First-principles data

initially bare Ag(111), after adsorbing 20.8 O per nm², 0.86 nm² cell by r2SCAN+rVV10 (remark: a rebuilt layer, which a real surface needn't reach; from a provisional projection; the slab may be too thin) -> mean ICOHP of the intact back bonds to Ag before the modification (surface Ag bonded to 2 O of the added atoms) -0.60 eV, mean ICOHP of the intact back bonds to Ag after the modification (surface Ag bonded to 2 O of the added atoms) -0.35 eV